At the r²SCAN on HSE06 geometries level, substitutional nickel on the gallium site (Ni_Ga) in wurtzite gallium nitride (charge 0, spin 3/2, about C3v symmetry, nucleus: Ga with 4 N at 1.95 Å, 5.51 Å from the atom with the most spin, mean of 3 alike) shows a ⁶⁹Ga quadrupole coupling constant of 2.06 MHz and a site spin magnetisation (Voronoi-cell integration) of 0.000 electrons.